Calculated properties

aluminum gallium phosphide (Al5GaP6) in P31m, biaxial ε_∥ = -1.6%, (0001) plane
functional: r2SCAN+D3(BJ)-ATM
computed E_g: 1.98 eV

Sb2Ge3O9, ultrathin sheet, uniaxial strain of +1.5% in the sheet plane, transverse to the shortest primitive vector
functional: DFT (LDA)
ionization potential: 6.64 eV

intermetallic Nb3Mo3CuAl in Pmm2
functional: DFT (LDA)
ρ_calc: 8.917 g/cm³
⟨d_NN⟩: 2.540 Å
lattice constant a: 4.959 Å
unit cell dimension b: 4.983 Å
c lattice constant: 4.951 Å
average distance from the Cu site to its 12 nearest neighbors: 2.778 Å

intermetallic RuCoAl2 in P4/mmm
functional: DFT (r2SCAN)
average DOS within approximately ±0.2 eV of the Fermi level: 0.456 states/eV per atom
average v_F: 4.759 10⁵ m/s